* C3≡Si• dangling bond near the SiO2/4H-SiC(11-20) interface, 0.8 Å into the 4H-SiC from interface 1, total charge 0, reaction: Si• + H2 → Si-H + H: HISS (remark: one path at one site in one model; the same calculation in HSE06 missed its lab check) energy of the initial state relative to the neutral dangling bond alone and H2 in the gas 0.08 eV, energy of the transition state relative to the neutral dangling bond alone and H2 in the gas 0.76 eV, energy of the final state relative to the neutral dangling bond alone and H2 in the gas 0.63 eV, reaction energy from separated reactants to separated products 0.57 eV
* Ga dangling bond backed by two As atoms and one O atom near the Al2O3 interface with the cation-terminated (001) face of In0.5Ga0.5As, 0.5 Å into the In0.5Ga0.5As from interface 1, the upper cation-terminated (001) face of In0.5Ga0.5As against Al2O3, total charge 0, reaction: Ga• + H2 → Ga-H + H: hybrid DFT (HSE06) (remark: one path at one site in one model; the released atom ends up bonded, not free; not checked against measurements) energy of the initial state relative to the neutral dangling bond alone and H2 in the gas 0.05 eV, energy of the transition state relative to the neutral dangling bond alone and H2 in the gas 0.98 eV, reaction energy from separated reactants to separated products 1.47 eV
* nitrided SiO2/Si(001), Si dangling bond (backed by three Si, a centre of the Pb family) near the interface, 1.0 Å into the Si from interface 1, total charge 0, reaction: Si• + H2 → Si-H + H: RPBE (remark: one path at one site in one model; the released atom ends up bonded, not free; the same calculation in HSE06 missed its lab check) energy of the initial state relative to the neutral dangling bond alone and H2 in the gas 1.00 eV, energy of the transition state relative to the neutral dangling bond alone and H2 in the gas 1.25 eV, energy of the final state relative to the neutral dangling bond alone and H2 in the gas 1.05 eV, reaction energy from separated reactants to separated products 1.55 eV
* SiO2 layer on Si0.75Ge0.25(001) strained to match silicon in-plane, Si dangling bond (backed by two Si and one Ge, a model of the Pb1 centre) near the interface, 1.0 Å into the Si0.75Ge0.25 from interface 1, total charge 0, reaction: Si• + H2 → Si-H + H: HISS (remark: one path at one site in one model; the same calculation in HSE06 missed its lab check) energy of the initial state relative to the neutral dangling bond alone and H2 in the gas 0.12 eV, energy of the transition state relative to the neutral dangling bond alone and H2 in the gas 1.32 eV, energy of the final state relative to the neutral dangling bond alone and H2 in the gas 1.15 eV, reaction energy from separated reactants to separated products 1.13 eV
* threefold-coordinated Si atom bonded to one Ge, one O and one Si near the interface of SiO2 with Si0.5Ge0.5(001) pseudomorphically strained to Si, 0.7 Å into the Si0.5Ge0.5 from interface 2, total charge 0, reaction: Si• + H2 → Si-H + H: HISS (remark: one path at one site in one model; the released atom ends up bonded, not free; the same calculation in HSE06 missed its lab check) energy of the initial state relative to the neutral dangling bond alone and H2 in the gas 0.56 eV, energy of the transition state relative to the neutral dangling bond alone and H2 in the gas 1.17 eV, energy of the final state relative to the neutral dangling bond alone and H2 in the gas 0.44 eV, reaction energy from separated reactants to separated products 1.14 eV
* N3≡Ga• dangling bond near the Si3N4/GaN polar-face interfaces, 0.6 Å into the GaN from interface 1, the Ga face, (0001), of GaN against Si3N4, total charge 0, reaction: Ga• + H2 → Ga-H + H: DFT (r2SCAN) (remark: one path at one site in one model; the released atom ends up bonded, not free; the H2 is bound to the site; not checked against measurements) energy of the initial state relative to the neutral dangling bond alone and H2 in the gas 0.66 eV, energy of the transition state relative to the neutral dangling bond alone and H2 in the gas 1.27 eV, energy of the final state relative to the neutral dangling bond alone and H2 in the gas 0.00 eV, reaction energy from separated reactants to separated products 1.31 eV
* Ge dangling bond back-bonded to three O atoms near the GeO2/Ge(111) interface, 5.9 Å into the amorphous GeO2 from interface 2, total charge 0, reaction: Ge• + H2 → Ge-H + H: hybrid DFT (HSE06) (remark: one path at one site in one model; not checked against measurements) energy of the initial state relative to the neutral dangling bond alone and H2 in the gas 0.01 eV, energy of the transition state relative to the neutral dangling bond alone and H2 in the gas 1.10 eV, energy of the final state relative to the neutral dangling bond alone and H2 in the gas 0.99 eV, reaction energy from separated reactants to separated products 0.91 eV
* (Ga2Al)≡N• dangling bond near the Si3N4/polar Al0.25Ga0.75N interfaces, 0.9 Å into the Al0.25Ga0.75N from interface 2, the N face, (000-1), of Al0.25Ga0.75N against Si3N4, total charge 0, reaction: N• + H2 → N-H + H: LC-ωPBE (remark: one path at one site in one model; the released atom ends up bonded, not free; an end point may not be fully relaxed; not checked against measurements) energy of the initial state relative to the neutral dangling bond alone and H2 in the gas 0.14 eV, reaction energy from separated reactants to separated products -0.45 eV
* a Si dangling bond (backed by two Si and one O) near the interface of La-doped HfO2/SiO2 on Si(001), 0.4 Å into the Si from interface 4, the lower (001) face of Si against SiO2, total charge 0, reaction: Si• + H2 → Si-H + H: DFT (r2SCAN) (remark: one path at one site in one model; the released atom ends up bonded, not free; the same calculation in HSE06 missed its lab check) energy of the initial state relative to the neutral dangling bond alone and H2 in the gas -0.04 eV, energy of the transition state relative to the neutral dangling bond alone and H2 in the gas 0.99 eV, energy of the final state relative to the neutral dangling bond alone and H2 in the gas -0.55 eV, reaction energy from separated reactants to separated products 1.00 eV